K3CaIrO6 [R-3c, no. 167]
functional: r2SCAN meta-GGA
magnetic moment: 0.2 μB/atom

Na2CdUSe4 [P2/m, no. 10]
functional: r2SCAN+rVV10
volume: 25 Å³/atom

CaRhIn2 [Cmcm, no. 63]
functional: r2SCAN meta-GGA
permittivity at 633 nm (ε1): -4.1
permittivity at 633 nm (ε2): 11

TlCrP2Se7 [C2, no. 5]
functional: r2SCAN+rVV10
magnetic moment: 0.0 μB/atom

TaRuPt2 [I4/mmm]
functional: r2SCAN meta-GGA
states at the Fermi level: 0.44 per eV per atom

CaNb2Ga4 [I4/mmm]
functional: r2SCAN meta-GGA
mean Bader basin volume (Ca): 13.2 Å³
mean Bader basin volume (Nb): 17.3 Å³
mean Bader basin volume (Ga): 20.0 Å³

CsCl-type TiCo
functional: r2SCAN meta-GGA
states at the Fermi level per eV per atom of its element (Ti 3d): 0.77
states at the Fermi level per eV per atom of its element (Co 3d): 0.19

TaZn2Ga4 [I4/mmm, no. 139]
functional: r2SCAN meta-GGA
plasma frequency: 6.39 eV
rms Fermi velocity: 8.84 ×10⁵ m/s
resistivity times mean free path: 11.1 ×10⁻¹⁶ Ω m²
lowest plasma frequency: 6.38 eV
highest plasma frequency: 6.41 eV
resistivity times mean free path along best axis: 10.8 ×10⁻¹⁶ Ω m²

Pd3CuZn [Cmcm]
functional: r2SCAN meta-GGA
colour CIELAB (L*): 81
colour CIELAB (a*): 1
colour CIELAB (b*): 4
colour CIELAB (C*): 4

SrPt2In7 [I4/mmm, no. 139]
functional: r2SCAN meta-GGA
colour CIELAB (L*): 84
colour CIELAB (a*): 1
colour CIELAB (b*): -2
colour CIELAB (C*): 2

La2AlCrO6 [C2/m, no. 12]
functional: r2SCAN+U
largest spin moment within a sphere: 2.38 μB

CsInMo2O8 [P-3m1, no. 164]
functional: r2SCAN meta-GGA
quadrupole coupling size (In): 27.6 MHz
highest NQR line (In): 4.60 MHz
field gradient Vzz (Mo): 2.05 ×10²¹ V/m²
field gradient's asymmetry (Mo): 0.00
quadrupole coupling size (Mo): 1.09 MHz
highest NQR line (Mo): 0.327 MHz